At the r2SCAN+rVV10 level, polar Pca2₁ Hf0.5Zr0.5O2 containing Ga on 12.5% of cation sites together with compensating O-site vacancies on 3.12% of O sites ((001) film, 0% biaxial strain, Hf14Zr14Ga4O62 SQS cell, homogeneous polarization switching via Pbcm with O crossing the cation planes) (remark: includes an atom's hop to another site) shows a mean anion displacement relative to the cations of 0.813 Å and an anion effective charge Z_eff averaged over its displacement of -2.01 e.
According to r2SCAN+rVV10, polar orthorhombic (Pca21) Hf0.5Zr0.5O2 with Y on 6.25% of the cation sites and Ta on 6.25% of the cation sites ((001)-oriented film at +2% epitaxial strain, biaxial, one Hf14Zr14Y2Ta2O64 special quasirandom structure, uniform switching in which polar layers become spacers and vice versa) has a mean anion displacement relative to the cations of 0.518 Å and an anion effective charge Z_eff averaged over its displacement of -1.88 e.
At the r2SCAN+rVV10 level, wurtzite ZnO with Ca on 25% of the cation sites ((0001) film at +1% biaxial strain, one quasi-random Zn36Ca12O48 cell, uniform polarization reversal through the layered hexagonal structure) shows a mean anion displacement relative to the cations of 1.004 Å and an anion effective charge Z_eff averaged over its displacement of -2.06 e.
According to r2SCAN+rVV10, wurtzite GaN with Ca on 16.7% of the cation sites and Nb on 8.33% of the cation sites (stress-free, one quasi-random Ga36Ca8Nb4N48 cell, uniform polarization reversal through the layered hexagonal structure) has a mean anion displacement relative to the cations of 1.255 Å and an anion effective charge Z_eff averaged over its displacement of -3.04 e.